Calculations on Mo₂ScLiO₈ [P3̄m1, trigonal] with HSE yield a computed electronic band gap of 5.2 eV.